Simulation summary

When the (11-20) surface of HgZn3Se4 (space group P3m1) (4.1 Å film) is calculated with DFT-PBEsol, the electron affinity is 3.62 eV.
When a (100) slab of zinc telluride (ZnTe) (space group P4_2/mnm, tetragonal) (d_slab = 18.5 Å) is calculated with DFT-r2SCAN, the electron affinity is 3.45 eV. Experiment gives ZnTe (F-43m) an electron affinity of 3.5 eV (approximate value).
When a 2D form of ZrSnSe4 (space group Imm2, orthorhombic) (1-layer-thick film) is calculated with r²SCAN+rVV10 (remark: doubtful), the electron affinity is 4.64 eV.
When a sheet of WMoS3Se is calculated with DFT-HSE06 (remark: doubtful), the electron affinity is 4.07 eV.
We ran PBEsol+D3(BJ) on a 2D form of astatine (At) (space group Cmce, orthorhombic) (number of layers: 3) and found that its electron affinity is 5.09 eV.
When the (010) surface of YNbO4 (space group P2/c) (5.4 Å film) is calculated with HSEsol, the electron affinity is 2.64 eV.
We ran DFT-r2SCAN on a (010) slab of scandium(III) telluride (Sc2Te3) (space group C2/c, monoclinic) (d_slab = 6.1 Å) and found that its electron affinity is 3.91 eV.
When the (10-10) surface of Ca2Pd (space group P-62m) (6.8 Å film) is calculated with DFT-r2SCAN, the electron affinity is 2.68 eV.
When a 2D form of ordered WS1.5Te0.5 (space group Cm, monoclinic) (number of layers: 2) is calculated with r²SCAN+D3(BJ)-ATM+SOC (remark: doubtful), the electron affinity is 5.34 eV.
When a (110) slab of BeSiSb2 (space group I-42d, tetragonal) (d_slab = 10.2 Å) is calculated with TASK, the electron affinity is 4.45 eV.
When a (100) slab of cadmium sulfide (CdS) (space group P4_2/mnm, tetragonal) (d_slab = 10.6 Å) is calculated with HISS, the electron affinity is 3.96 eV. Experiment gives CdS (P63mc) an electron affinity of 4.5 eV (approximate value).
When a (10-10) slab of InAl2P2As (space group P6_3mc, hexagonal) (d_slab = 3.5 Å) is calculated with DFT-HSE06, the electron affinity is 2.88 eV.